1. Mn-doped Σ3 (112)[1-10] symmetric tilt grain boundary of fcc Ir, sitting substitutionally on Ir positions, solute excess counted as 1.38 solute atoms per nm²: LDA magnetic moment of the Mn solute 2.36 μB
2. manganese at the Σ7 twist grain boundary on the (0001) plane of hcp ruthenium, sitting substitutionally on Ru positions, solute excess counted as 2.26 solute atoms per nm²: LDA magnetic moment of the Mn solute 2.29 μB